Calculated properties

- B2 CoGa (Pm-3m), Co and Ga on each other's sites, charge: 0: r²SCAN energy to exchange two nearby atoms 2.24 eV
- GaN, pair made of Fe replacing Ga and a N vacancy defect: r²SCAN transition level above valence band (+3/+2) -0.42 eV, transition level above valence band (+2/+1) 0.13 eV, transition level above valence band (+1/0) 1.17 eV, transition level above valence band (0/-1) 1.69 eV
- cubic Ti3VN4 (Pm-3m, No. 221), isolated Mg impurity: r²SCAN (remark: it replaces V; with a chemical potential of -1.68 eV for the replaced atom) heat of solution from its element -1.65 eV
- orthorhombic YSi(100) surface (Pnma, No. 62), outermost layer Y, subsurface Si: r²SCAN work function 2.43 eV
- orthorhombic Ag2SnGeS4 (Pmn21, No. 31), antisite Sn on the Ge sublattice: r2SCAN with HSE06 band edges emission width at 300 K (hole capture at charge -2) 0.46 eV
- AlZr3N2 (P63/mmc), neutral Al vacancy, Al-rich: r²SCAN formation energy 3.31 eV
- orthorhombic CaYCuTeSe2 (Cmcm, No. 63), Cr replacing Cu: r2SCAN+rVV10 with HSE06 band edges (remark: further charges may be stable) transition level above valence band (+1/0) 0.33 eV, transition level below conduction band (+1/0) 1.14 eV
- pyrite-type MgTe2 (Pa-3), (110) surface, ending in MgTe2 (out of Mg2Te2) over Te, from the bulk band edges: r2SCAN+rVV10 ionization energy 5.32 eV